Calculated properties

## added F atom at a regular Si-Si bond near the Si4O5N2/Si(001) interface, distance from interface 2 into the amorphous Si4O5N2: 0.1 Å
HISS results
remark: one site in one model; a lower state of another sort isn't counted; not checked against measurements
fluorine binding energy referenced to the free atom for a Fermi level at the silicon valence band edge (positive when bound): 4.27 eV

## Pt(111)-(2×2) with 0.25 ML of O in fcc sites, Si atom (in C3H9Si; bonded to 3 C, and to O of the surface) of reacted SiMe3Cl (split into C3H9Si (on O) and Cl (on Pt)), at a coverage of 0.94/nm²
RPBE ΔSCF on r2SCAN+rVV10 geometries results
remark: not checked against measurements; other products may be lower
Si 2p3/2 core-level shift relative to Si bonded to 3 C and Cl in gas-phase SiMe3Cl (adsorbate-free surface's work function added): -1.19 eV

## hydroxylated α-Al2O3(0001) (5.1 terminal OH/nm², 5.1 bridging OH/nm²), surface O atom (bonded to 3 Al; accepting an H bond from O; 2.4 Å below the adsorbate-free surface's top heavy atom) beside intact adsorbed pyridine, at a coverage of 0.73/nm²
PBEsol ΔSCF on r2SCAN+rVV10 geometries results
remark: a bond of the surface opens
O 1s binding energy (referenced to the vacuum level of the adsorbate-free surface, calibrated to one measured line): 536.48 eV
EB(O 1s) − EB(substrate O 1s): -0.03 eV

## sphalerite-type ZnS(110) with one H2S for each top-layer Zn, one third of them dissociated into SH and H, F atom (in F5W; bonded to W; F-W 1.88 Å) of the adsorbed product of the step S-H* + WF6 → S-WF5* + HF, at a coverage of 0.82/nm²
HSE06 ΔSCF on r2SCAN+rVV10 geometries results
remark: its lab check passed, but had no case like this; the surface is metastable, as it has a lower form; the product may have lower forms; less sure, as electrons probably drifted into a level that the hole pulls down
F 1s binding energy (referenced to the vacuum level of the adsorbate-free surface, calibrated to one measured line): 689.22 eV

## 4H-silicon carbide, F in an interstitial position next to a vanadium atom occupying a Si lattice site, lowest formation energy configuration for each q
HSE06 hybrid DFT results
remark: not checked against measurements
(0/−) thermodynamic transition level above the valence band edge: 1.36 eV
pressure coefficient of ε(0/-1) − EV: 12 meV/GPa
rate of change with pressure of EC − ET for the (0/-1) level: -10 meV/GPa

## tetragonal rutile stannic oxide, Zn_Sn–N_O complex, charge 0, spin 1/2, about C1 symmetry, nucleus: N with 1 O at 1.34 Å and 2 Sn at 2.16 to 2.17 Å, part of the defect and with the most spin
HSE06 hybrid DFT results
isotropic hyperfine parameter A_iso of ¹⁴N: 33.8 MHz
¹⁴N anisotropic hyperfine constant b (A∥ = a + 2b): 35.8 MHz
site spin magnetisation (Voronoi-cell integration): 0.688 electrons
s-orbital spin population in the atom's PAW sphere: 0.020 electrons
net p-electron spin within the atom's projector augmented-wave sphere: 0.462 electrons

## O vacancy decorated with 2 H atoms near the amorphous La2O3/amorphous SiO2 interface, distance from interface 1 into the amorphous SiO2: 6.0 Å
HSE06 hybrid DFT results
remark: one site in one model; not checked against measurements
binding energy relative to 2 separated H interstitials 3.5 Å deep in amorphous SiO2 (positive for binding), with the Fermi level at the a-La2O3 midgap: 0.33 eV
binding energy (positive if bound) relative to 2 separate atoms of interstitial H 3.5 Å into the amorphous SiO2, Fermi level at the CBM of amorphous La2O3: 0.19 eV

## HfF4(-111) slab, reaction Hf* + 4 F* + 3 HCl(g) → Hf vacancy + HfFCl3(g) + 3 HF(g) at a top Hf atom (originally bonded to 6 F), 1.78 nm² surface cell
ωB97M-V//r2SCAN+rVV10 results
remark: r2SCAN+rVV10 missed its lab check on which materials etch
overall energy of reaction per atom etched: 3.51 eV